First-principles data

| Formula | Symmetry | System | Functional | Remark | Result |
|---|---|---|---|---|---|
| BaZrO3 | I4/mcm | neutral Zr vacancy, supercell of 30 atoms | GGA-PBE | - | net spin moment of the cell 3.929 μB; largest spin moment on one atom 0.482 μB |
| willemite-II Si3N4 | - | Bi-for-Si substitution, 1 out of 12 | LAK | - | net spin moment of the cell 1 μB; largest spin moment on one atom 0.161 μB |
| LiF | Fm-3m | neutral Li vacancy, 32-atom cell | GGA-PBE | - | net spin moment of the cell 1 μB; largest spin moment on one atom 0.078 μB |
| alpha-Ge3N4 | - | neutral Ge vacancy (site 1 of 2), supercell of 28 atoms | r2SCAN meta-GGA | - | net spin moment of the cell 4 μB |
| CdZnSSe | P3m1 | In-for-Zn substitution (site 3 of 3), 1 out of 9 | HSE06 hybrid DFT | doubtful | net spin moment of the cell 0.500 μB; largest spin moment on one atom 0.172 μB |
| ZnCd3S4 | P-43m | neutral Zn vacancy, supercell of 32 atoms | GGA-PBE | doubtful: the moment doesn't fit the electron count, so bands are partly filled on this k-mesh | net spin moment of the cell 0.879 μB; largest spin moment on one atom 0.082 μB |
| Ga4Se3S | P3m1 | Zn substituting for Ga (site 2 of 4), 1 in 16 | DFT-LDA | doubtful | net spin moment of the cell 0.000 μB; largest spin moment on one atom 0.000 μB |
| Zn3InAlO6 | R3m | neutral Zn vacancy (site 2 of 3), supercell of 33 atoms | r2SCAN meta-GGA | - | net spin moment of the cell 2 μB; largest spin moment on one atom 0.399 μB |